Simulation summary

Compound  Space group  Case  Theory  Remark  Result
baddeleyite-type HfO2  -  Fe-for-Hf substitution, charge +2, spin 3, about C1 symmetry, nucleus: Fe with 6 O at 1.80 to 2.21 Å, part of the defect and with the most spin  r2SCAN on HSE06 geometries  transition-metal guests' couplings missed their lab check; a lower, rearranged state exists; the orbital term is left out, and may be large  isotropic ⁵⁷Fe hyperfine coupling constant A_iso -7.31 MHz; ⁵⁷Fe dipolar hyperfine parameter A_dip (A∥ = A_iso + 2A_dip) 2.30 MHz
alpha-As2Se3  -  Zr-for-As substitution, 4e position, CN = 3 (Se), average neighbour distance 2.42 Å  r2SCAN+rVV10  this charge state isn't settled  closest zirconium–selenium distance, charge state +1 2.61 Å; off-center displacement of Zr (charge state +1) 0.76 Å; closest zirconium–selenium distance, charge state 0 2.63 Å; off-center displacement of Zr (charge state 0) 0.78 Å; closest zirconium–selenium distance, charge state -2 2.63 Å; off-center displacement of Zr (charge state -2) 0.69 Å
Si  -  substitutional Cl impurity, total spin moment of 0 μB in the +1 charge state and 1 μB in the 0 charge state  DFT-HSE06  the spin is unsure; may be a broken-symmetry spin state; such barriers missed their lab check, and real ones can be far lower  hole capture barrier from Marcus theory (initial charge state 0) 0.73 eV
tetragonal AuPb3  No. 121  geometry optimized at the r²SCAN level  r2SCAN + SOC  -  Fermi velocity averaged over the Fermi surface 5.12 ×10⁵ m/s
MnP-type IrSi  -  -  RPBE//rev-vdW-DF2  not checked against measurements; has imaginary modes  harmonic formation free energy at 200 °C -0.676 eV atom⁻¹; harmonic formation free energy at 300 °C -0.678 eV atom⁻¹; harmonic formation free energy at 400 °C -0.680 eV atom⁻¹
β-Si3N4(0001) with 6.0 F and 6.0 NH per nm²  -  C atom (in C4H10AlO; bonded to H, O and 2 C) of reacted AlMe2(OiPr) (split into C4H10AlFO (with F from the slab, on F) and CH3 (on Si)), coverage 0.67 per nm²  PBEsol ΔSCF on r2SCAN+rVV10 geometries  its lab check passed, but had no case like this; other products may be lower  C 1s core-level binding energy (CLBE, from the surface's pre-adsorption vacuum level, aligned to one measured peak) 291.29 eV
CH4 adsorbed on Al/Co-terminated CoAl(110)  -  -  optB88-vdW//rev-vdW-DF2  the same calculation in rev-vdW-DF2 missed its lab check on binding energies  free energy of adsorption with harmonic vibrational contributions at 200 °C and 10 Pa 0.65 eV; free energy of adsorption with harmonic vibrational contributions at 300 °C and 10 Pa 0.80 eV; free energy of adsorption with harmonic vibrational contributions at 400 °C and 10 Pa 0.95 eV
perovskite SrTiO3 with 1 Zr for Ti in 4 formula units  -  (110) film at +2% biaxial strain, space group P1, pseudocubic axes a ≤ b  DFT-PBEsol  the same calculation in PBEsol on the r2SCAN+rVV10 structure missed its lab check; for one orientation of the dopants  optical relative permittivity parallel to a 5.51; bb component of the electronic dielectric tensor 5.52; optical-frequency dielectric constant for E ∥ c 5.34
the reaction cyclo[CH2CH2CH2CH2CH2]* → cyclo[CH2CH2CH2CH2CH]* + H* on Mo(110)  -  -  r2SCAN+rVV10//rev-vdW-DF2  the same calculation in rev-vdW-DF2 missed its lab check  energy barrier for the surface reaction from the adsorbed initial state 0.56 eV; Ea,app (from the gas-phase reactant) -0.10 eV
the gas-phase reaction ZnH(NEt2) → ZnH2 + EtN=CHMe  -  -  r2SCAN-D4//PBE0-D3(BJ)  not checked against measurements  one-step activation enthalpy at 298 K 152.5 kJ/mol
bare C54-TiSi2(001)  -  C atom (bonded to H and 2 C; one of 2 alike) of intact adsorbed MgCp2, coverage 0.64 per nm²  r2SCAN+rVV10  the thin slab distorts; the surface is metastable, as it has a lower form; partly dissociated, with a bond stretched by over 18%  length of the C–H bond 1.08 Å; lower end of the C–C bond-length range 1.39 Å; maximum C–C bond length 1.42 Å; height z (z = 0 at the top heavy atom of the adsorbate-free surface) 3.0 Å
reaction SiH4* → SiH3* + H* on Si-terminated CoSi2(111) precovered with 3.6 CO per nm²  -  periodic surface cell of 1.12 square nanometres  harmonic transition-state theory on RPBE//rev-vdW-DF2  -  log10 of the reverse reaction rate per site in s⁻¹ at unit coverages and 300 °C 5.0; log10 of the reactive sticking coefficient at 300 °C, neglecting site blocking by the layer -10.1
sapphire (Al2O3)  -  Ru at an interstitial site, total spin moment of 0 μB in the +2 charge state and 1 μB in the +1 charge state  HISS  such barriers missed their lab check, and real ones can be far lower  nonradiative electron capture barrier in the Marcus approximation, charge state +2 before capture 0.33 eV; hole capture barrier from Marcus theory (initial charge state +1) 2.48 eV
the gas-phase dissociative electron attachment e⁻ + Zr(MeCp)Me(OMe) → Zr(MeCp)Me + OCH3⁻  -  -  PBE0-D3(BJ)//ωB97X-D3(BJ)  not checked against measurements  thermochemical onset at 0 K 3.52 eV
ilmenite-structured NdGaO3  -  R-3, cell relaxed at zero pressure  r2SCAN+rVV10  not checked against measurements; the ilmenite-type cell's phonons weren't tested  average Nd–ligand bond length 2.358 Å; effective co-ordination number of neodymium 5.5; average Ga–ligand bond length 2.020 Å; effective co-ordination number of gallium 5.9
3C-SiC (F-43m) with P on 3.12% of the C sites (1.5×10²¹ cm⁻³)  -  periodic array of neutral dopants, at the undoped r2SCAN lattice, no spin-orbit coupling  TASK on r2SCAN geometries  not checked against measurements  energy shift on doping of the lowest component of the split conduction band minimum -0.356 eV; spectral weight of the lowest level of the split conduction band edge 33 %; dopant-induced shift of the second-lowest CBM sublevel -0.040 eV; spectral weight of the second-lowest sublevel of the split CBM 66 %
clean (100) facet of TiN  -  ordered monolayer of the thiol C2H6S (R-SH → RS* + ½ H2, R = ethyl)  BEEF-vdW on rev-vdW-DF2 geometries  not checked against measurements; a small difference, which magnifies errors  grafting energy per additional molecule between grafting densities of 3.20 and 3.74 nm⁻² (negative = favourable) -0.8 eV; grafting energy per additional molecule between grafting densities of 3.74 and 4.48 nm⁻² (negative = favourable) -1.1 eV
the gas-phase dissociative ionization e⁻ + Sc(SH)2 → Sc(SH) + SH⁺ + 2 e⁻  -  -  CCSD(T)//ωB97X-D3(BJ)  not checked against measurements; a ground state's spin is unsure  thermochemical onset at 0 K 14.18 eV
Ir grown pseudomorphically on Au(110)  -  -  DFT-PBEsol  the same calculation in r2SCAN+rVV10 missed its lab check on wetting; includes a change of the substrate itself; a form with a torn or sheared substrate is lower  energy change per atom on transferring metal from its unstrained bulk to monolayer 1 (negative when it wets) 2.07 eV; difference in surface energy between the 1 ML-covered and clean substrate, film atoms referenced to the bulk metal 2.81 J m-2; first-layer binding energy per atom with respect to isolated gas-phase atoms (positive if bound) 6.31 eV; energy per film atom to move the first monolayer from on top of the substrate to just below its top layer -0.56 eV
zinc blende Ge0.5Si0.5  No. 216  Au-for-Ge substitution  DFT-HSE06  a charge may not be stable  lowest thermodynamically stable charge state -2 e
gaseous Zr(NMe2)2⁺  -  doublet, cation of: bis(dimethylamido)zirconium  ωB97X-D3(BJ)  -  Zr–N interatomic distance (central atom to ligand) 1.947 Å; N–Zr–N interatomic angle 110 °
a-InGaZnO4 at a low density of 4.75 g/cm³  -  O atom (bonded to 1 In, 1 Ga and 1 Zn; to 2 In, 1 Ga and 1 Zn without the defect; 2.79 Å from the defect) at an O vacancy holding one H (charge -1; as H on metal; the missing O was bonded to 3 In; nearest metals In at 1.6 Å, In at 1.9 Å, In at 2.1 Å, Zn at 3.0 Å and Zn at 3.3 Å)  HSE06 on r2SCAN geometries  such values missed their lab check; a learned potential made the glass; it may ionize in a larger cell; metals trap two of the electrons, and in HSE06 such forms are almost never as stable as charge +1  oxygen-17 quadrupolar coupling C_Q 4.64 MHz
amorphous indium zinc oxide with an atomic In:Zn ratio of 2:1  -  In atom (bonded to 5 O at 2.01 to 2.26 Å), pristine structure from quench run 2  HSE06 on r2SCAN geometries  such values missed their lab check, which had only other elements; a learned potential made the glass; the sign means little, as η is near 1  QCC C_Q for In-115 -289 MHz
boundary diffusion of Ta in hcp Ru along the (10-11)[1-210] symmetric tilt boundary  -  -  RPBE  the same calculation in r2SCAN missed its lab check  energy of substitutional Ta relative to the lowest-energy Ta configuration there 0.00 eV; E(Ta_Ru + V_Ru pair) − E(most stable Ta state there) 1.85 eV